## cubic spinel trigermanium tetranitride, on the r2SCAN structure
r2SCAN0 results
theoretical lowest direct bandgap: 4.52 eV

## dipotassium tetraborate [No. 2]
HSE06 hybrid DFT results
theoretical lowest direct bandgap: 6.59 eV